Simulation summary

r2SCAN gives Cu4 In4 S4 Se3 Te1 [No. 1] an enthalpy of formation of -0.53 eV atom⁻¹.
SevenNet-l3i5 (machine-learned potential) gives Pb5 S1 Se4 [No. 71] an enthalpy of formation of -0.56 eV atom⁻¹.